First-principles data

BaRh4Sb2O12 [I4/m] by r2SCAN meta-GGA → enthalpy of formation -1.47 eV/atom
VFePt2 [Pmmn] by r2SCAN meta-GGA → enthalpy of formation -0.55 eV/atom
Zn5Ga2Al4 [C2/m] by r2SCAN meta-GGA → enthalpy of formation 0.09 eV/atom
C14H20BN [P21/m] by r2SCAN+rVV10 → enthalpy of formation -0.11 eV/atom
LaCoSi [P4/nmm] by r2SCAN+rVV10 → enthalpy of formation -0.65 eV/atom
LaCu3Ni4O12 [Im-3] by r2SCAN+U → enthalpy of formation -1.27 eV/atom
Ga3Bi [Pm-3m] by r2SCAN meta-GGA → enthalpy of formation 0.24 eV/atom
LiTl3F6 [Fm-3m] by r2SCAN meta-GGA → enthalpy of formation -2.23 eV/atom